Computed values

- C₁₇H₁₁N₅O₂ (space group P1̄): hybrid DFT (HSE06) calculated E_g (direct) 2.28 eV, calculated band gap in the presence of spin-orbit coupling 2.24 eV
- Y₃AuAl₃ (space group C2/m): DFT (r2SCAN) resistivity–mean free path product along the worst axis 42.9 ×10⁻¹⁶ Ω m², degree of transport spin polarisation 5 %
- Y₂SiTe (space group R3̄m): r2SCAN+rVV10 mean net atomic charge of Y from Bader analysis 1.73 e, mean net atomic charge of Si from Bader analysis -2.08 e, mean net atomic charge of Te from Bader analysis -1.38 e
- NiMnV₄O₁₂ (space group C2): hybrid DFT (HSE06) calculated E_gap 2.72 eV
- K₂ZrTe₃O₁₂ (space group R3̄m): DFT (r2SCAN) atomic volume 15.1 Å³/atom
- silver(II,III) oxide (space group P2₁/c): DFT (r2SCAN) imaginary dielectric function ε_2 (interband only) at 0.5 eV 16, imaginary dielectric function ε_2 (interband only) at 0.75 eV 5.3, imaginary dielectric function ε_2 (interband only) at 1 eV 4.3, imaginary dielectric function ε_2 (interband only) at 1.25 eV 3.7, imaginary dielectric function ε_2 (interband only) at 1.5 eV 4.9, imaginary dielectric function ε_2 (interband only) at 2 eV 12
- Pb₂ReO₅ (space group P2/c): hybrid DFT (HSE06) calculated E_gap 1.19 eV
- LaYCu (space group I4mm): DFT (r2SCAN) imaginary dielectric function ε_2 (interband only) at 3 eV 8.1, imaginary dielectric function ε_2 (interband only) at 5 eV 6.1
- Ba₃MgAg₃ (space group C2/m): DFT (r2SCAN) mean net atomic charge of Ba from Bader analysis 1.08 e, mean net atomic charge of Mg from Bader analysis 0.94 e, mean net atomic charge of Ag from Bader analysis -1.40 e
- NiCu₃Ga₂ (space group C2/m): DFT (r2SCAN) imaginary dielectric function ε_2 (interband only) at 0.5 eV 99, imaginary dielectric function ε_2 (interband only) at 0.75 eV 54, imaginary dielectric function ε_2 (interband only) at 1 eV 23, imaginary dielectric function ε_2 (interband only) at 1.25 eV 13, imaginary dielectric function ε_2 (interband only) at 1.5 eV 13, imaginary dielectric function ε_2 (interband only) at 2 eV 15
- CsCuNiF5 (space group Imma): r2SCAN+U shifted to the HSE06 gap long-wavelength refractive index 1.55, ε_∞ 2.41, index of refraction at 589 nm 1.57, long-wavelength Δn 0.042, birefringence at 589 nm 0.050, Abbe number V_d 43
- BaCa₂In₆O₁₂ (space group P6̄): DFT (r2SCAN) minimum indium–oxygen bond distance d_min 2.13 angstrom, minimum calcium–oxygen bond distance d_min 2.38 angstrom, minimum barium–oxygen bond distance d_min 2.70 angstrom